{"compound": "a-InGaZnO₄ (cooling rate 3 K/ps)", "system": "O vacancy holding one H (charge 0; as H on metal; the missing O was bonded to 1 In and 2 Ga; nearest metals Ga at 1.8 Å, Ga at 2.2 Å, In at 2.4 Å, In at 3.2 Å and In at 3.7 Å)", "method": "LAK on r2SCAN geometries", "remark": "not checked against measurements; a learned potential made the glass; it may ionize in a larger cell; this form is never the stable one in HSE06", "rms EPR linewidth ΔB_rms (whole pattern, In, Ga and H hyperfine structure) [mT]": 168.6, "root-mean-square width of the entire electron spin resonance spectrum arising from indium, gallium and hydrogen hyperfine interactions (neglecting the nucleus that broadens it most) [mT]": 24.5, "spin delocalization (participation ratio, fraction of the ~170-atom cell)": 0.026}